crystal & space group & system & theory & remark & result \\
\hline
amorphous HfO$_2$ film surface with an areal OH density of 6.7/nm² & - & reaction [C6H5S]* + Hf(NMe2)4 → NMe2* + [C6H5S]Hf(NMe2)3 (Hf(NMe2)4 = tetrakis(dimethylamido)hafnium) at a full inhibitor layer of benzenethiol (bound by PhSH + OH* → C6H5S* + H2O; 4.2 per nm²), less one molecule per cell,, 1.19 nm² cell, gas at 10 Pa & transition-state theory on optB88-vdW//r²SCAN+rVV10 & not checked against measurements; from a constrained structure, not a true saddle; one patch of a glass that a learned potential made; the true top may be higher; with estimated vibrations & Arrhenius activation energy of the reaction from the adsorbed state (250 °C) 0.23 eV; log10 of the rate constant of the reaction from the adsorbed state in s⁻¹ (250 °C) 6.9; log10 of the reverse rate constant in s⁻¹ (250 °C) 11.7; log10 of the reaction probability per collision (250 °C) -2.2 \\
bare amorphous InGaZnO4 & - & surface In atom (bonded to 3 O, and to C of the adsorbate; 0.6 Å below the adsorbate-free surface's top heavy atom) beside reacted InEt3 (split into C4H10In (on O) and C2H5 (on In)), coverage 0.86 per nm² & HSE06 ΔSCF on r²SCAN+rVV10 geometries & its lab check passed, but had no case like this; one small patch, and a learned potential made the glass; other products may be lower & core-level In 3d5/2 binding-energy shift (relative to the substrate's own line) -0.06 eV \\
reaction Ru(Me-amd)(CO)2* → Ru(CO)2* + Me-amd* on Ru(0001) & - & Me-amd: N,N'-dimethylacetamidinate & harmonic transition-state theory on r²SCAN+rVV10//rev-vdW-DF2 & the same calculation in rev-vdW-DF2 missed its lab check on barriers; DFT didn't follow the whole path & log10 of the forward rate constant in s⁻¹ (200 °C) 1.6; log10 of the forward rate constant in s⁻¹ (300 °C) 3.9; log10 of the forward rate constant in s⁻¹ (400 °C) 5.4; log10 of the backward rate constant in s⁻¹ (300 °C, per site at unit coverages) 2.2 \\
beta-Si3N4 & P63/m & interstitial C, charge +1, spin 1/2, about C1 symmetry, nucleus: Si with 4 N at 1.71 to 1.91 Å, 2.76 Å from the atom with the most spin & PBEsol on HSE06 geometries & the isotropic part lacks core polarization & isotropic ²⁹Si hyperfine coupling a -61.3 MHz; axial ²⁹Si hyperfine coupling b (A∥ = a + 2b) -3.95 MHz \\
fluorinated monoclinic ZrO2(-111), with 18.0 F per nm² & - & reaction ZrBr3* + F* → Zr vacancy + ZrFBr3(g) at a top Zr atom (originally bonded to already come out onto the surface, 6.4 Å from its site, and has 6 F), in a rebuilt form of the surface, 1.33 nm² cell & RPBE//r²SCAN+rVV10 & not checked against measurements; a state may be metastable; the surface has many rebuilt forms, and lower ones may exist; the surface is metastable, as it has a lower form & desorption energy of the etch product 0.53 eV \\
HF adsorbed on Cu(100), with half a layer of Cl in fourfold hollows (c(2×2)) & - & coverage 0.99 per nm², intact & r²SCAN+rVV10 & - & net Bader charge on the adsorbate -0.03 e; work function change on adsorption 0.34 eV \\
Ti$_2$N & P4$_2$/mnm, #136 & molybdenum replacing titanium (Mo$_{\mathrm{Ti}}$), rich limits set by the pure elements or spontaneous vacancies, ignoring other compounds & optB86b-vdW on r²SCAN geometries & not checked against measurements & solution energy (Ti-rich, Mo from bulk Mo) 1.26 eV; solution energy (N-rich, Mo from bulk Mo) -0.92 eV \\
perovskite SrTiO3 with 1 Hf for Ti in 4 formula units & - & (001) film clamped to the lattice of SrMoO3, space group P1, pseudocubic axes a ≤ b, single domain at 0 K and fixed strain & PBEsol & the same calculation in r2SCAN+rVV10 missed its lab check; for one orientation of the dopants; the cell is polar, so this may be a frozen ferroelectric's response; r2SCAN+rVV10 missed a lab check of how strain shifts anatase's soft mode; omits the quantum motion that keeps real SrTiO3 non-polar & polarization induced by 1 MV/cm (normal to the film, in the softer sense) 5.26 μC/cm²; energy density stored at 1 MV/cm (normal to the film, in the softer sense) 2.80 J/cm³ \\
one Sr atom on defect-free freestanding single-layer 1T-TiS$_2$ & - & - & HSE06+rVV10 on r²SCAN+rVV10 geometries & not checked against measurements & barrier to pass through the sheet from where it lands 4.92 eV \\
the gas-phase reaction Si(tBu)(OMe)3 → Si(OMe)3 + tBu & - & - & a collision-limit estimate on ωB97M-V//PBE0-D3(BJ) & not checked against measurements & log10 of an upper bound on the high-pressure rate constant in s⁻¹ (200 °C) -20.6; log10 of an upper bound on the high-pressure rate constant in s⁻¹ (300 °C) -13.5; log10 of an upper bound on the high-pressure rate constant in s⁻¹ (400 °C) -8.5 \\
an extra K atom in hydrogenated amorphous silicon carbide (SiC:H) with 42% H & - & charge +1, Fermi level at mid-gap, mean over cells' lowest sites & PBEsol on r²SCAN geometries & not checked against measurements; the glass is a bond-switching model; the glass settled further in some cells & solution energy (against bulk K) -0.33 eV; solution energy (against a free K atom) -1.26 eV \\
2×1-reconstructed Ge(001), otherwise H-terminated & - & reaction Si2H6(g) → Si2H5* + H* (dissociative adsorption; Si2H5 goes to the Ge atom and H to the Sn atom) at the two atoms of one dimer (bare Ge and bare Sn), 2.56 nm² cell & r²SCAN+rVV10 & this method missed its lab check on barriers; a lower path may exist & activation barrier (from the adsorbed state) 0.79 eV; transition-state energy (relative to the separated reactants) 0.33 eV; reverse barrier 1.70 eV; overall barrier (largest rise from any state to a later one) 0.79 eV \\
TaF$_4$(NCO)(g) dissociating to TaF$_4$(g) and NCO(g) & - & - & B2GP-PLYP-D3(BJ)//ωB97X-D3(BJ) & not checked against measurements & bond dissociation energy at 0 K 4.79 eV \\
bare GaN(10-10) surface & - & ordered monolayer of the thiol C8H18S (R-SH → RS* + H*, R = octyl, H* on a surface anion), 4.06 molecules per nm², 2 per cell & BEEF-vdW on rev-vdW-DF2 geometries & this kind of calculation missed its lab check; such changes were mostly too negative & change in work function on coating (the step in the vacuum level, with no band bending) -0.75 eV \\
amorphous mixed oxide of indium, gallium and zinc in the atomic proportions 3:2:1 & - & Ga atom (neighbours O at 1.80, 1.85 and 1.88 Å; nearest metal Ga at 2.73 Å; 1.9 Å from the defect) at an O vacancy (charge +1; the missing O was bonded to 2 In and 2 Ga; nearest metals Ga at 1.8 Å, Ga at 1.9 Å, In at 2.2 Å, In at 2.4 Å and Ga at 3.5 Å) & r2SCAN & a learned potential made the glass; this form is never the stable one in HSE06 & net s spin on the atom (in its PAW sphere) 0.026 electrons; net p spin on the atom (in its PAW sphere) 0.060 electrons; net d spin on the atom (in its PAW sphere) 0.023 electrons \\
amorphous mixed oxide of indium, gallium and zinc in the atomic proportions 4:1:1 & - & O atom (bonded to 2 In and 1 Ga; to 2 In, 1 Ga and 1 Zn without the defect; 2.45 Å from the defect) at an O vacancy (charge +2; the missing O was bonded to 3 In and 1 Ga; nearest metals In at 2.2 Å, In at 2.3 Å, In at 2.4 Å, Ga at 2.4 Å and In at 3.1 Å) & r2SCAN & not checked against measurements; a learned potential made the glass; without the cell's charged background, about 0.2 eV higher per unit of positive charge; with the core hole its sign may differ & initial-state O 1s binding-energy shift (relative to its element's mean in the defect-free film) 0.18 eV; initial-state O 1s binding-energy shift (relative to the same atom without the defect) 0.35 eV \\
Si(001)-2×1 with all other surface sites capped by H & - & band of the antisymmetric Si-H stretch of SiH3 bonded to Ge (2 modes per cell) at the reacting site after the step Si2H6(g) → SiH3* + SiH3* (at the two atoms of one dimer (bare Si and bare Ge)), 2.4 nm² cell & PBEsol & the product may have lower forms & mean length of the stretching bonds 1.499 Å \\
cubic diamond (C) & - & substitutional fluorine impurity (F$_{\mathrm{C}}$), neutral, 1 unpaired electron & HSE06 & its small supercell probably lowers the symmetry; from a small supercell, whose images affect the defect strongly & on-site force constant of F (softest direction) 11.9 eV/Å²; on-site force constant of F (intermediate direction) 12.5 eV/Å²; on-site force constant of F (stiffest direction) 45.6 eV/Å² \\
dissociation of adsorbed BH into adsorbed B and H on Co(0001) & - & - & r²SCAN+rVV10//rev-vdW-DF2 & not checked against measurements & reaction energy (each species adsorbed separately) 0.33 eV \\
reaction [RuF5]2(g) + 11/2 SiH4(g) → Ru2Si3(s) + 5/2 SiF4(g) + 11 H2(g) & - & - & ωB97M(2) with measured sublimation enthalpies and rev-vdW-DF2's formation energy of the solid & the same calculation in ωB97M-V missed its lab check & reaction enthalpy at 298 K -25.91 eV \\
P/t-MoSi$_2$(112) adlayer system with atomic P on the Si termination & - & 1.24 nm² cell & rev-vdW-DF2 & not checked against measurements; the surface itself rearranges; at best metastable in rev-vdW-DF2; may be far too high, as forms that rebuild the surface were set aside & mean formation energy per adsorbate (16.9 per nm², against PH3(g) and H2(g)) -0.21 eV \\
a single Al adatom on Mo(100) & - & - & transition-state theory on r²SCAN+rVV10 with PBEsol's prefactor & this method missed its lab check on barriers; the slab's magnetism may be an artefact & rate per path of hopping in the easiest direction (25 °C) 1.5e-11 s⁻¹; rate per path of hopping in the easiest direction (100 °C) 8.4e-07 s⁻¹; rate per path of hopping in the easiest direction (250 °C) 0.22 s⁻¹; rate per path of hopping in the easiest direction (400 °C) 220 s⁻¹ \\
Bi-doped puckered SnSe monolayer, Bi on the Se sublattice, free-standing & - & - & r²SCAN+rVV10 & not checked against measurements & formation energy when neutral (from solid Bi and solid Se) 1.96 eV \\
HfF$_4$(s) & C2/c & etch reaction HfF4(s) + 4 CH4(g) → Hf(CH3)4(g) + 4 HF(g) & r²SCAN+rVV10 & - & overall reaction energy per atom removed 12.58 eV \\